Simulation summary

compound; system; functional; density of states within about 0.2 eV of the Fermi level [states/eV per atom]
3C-Ag(001) surface; 12.4 Å thick; LDA; 0.275